DFT-r2SCAN predicts that LaPd₆Si₃ in P6̄m2, #187 has a D_calc of 8.72 g/cm^3, an energy relative to competing phases of 121 meV per atom, a cohesive energy per atom of 4.95 eV per atom and an electronic DOS g(EF) of 0.43 per eV per atom. r2SCAN+U gives Mn3Cr2Ge3O12 in Ia-3d a total magnetic moment per atom of 1.05 μB/atom. Measurements on it find a saturation moment per atom of 0.51 μB (garnet, extrapolated to 0 K; not saturated at 60 kOe).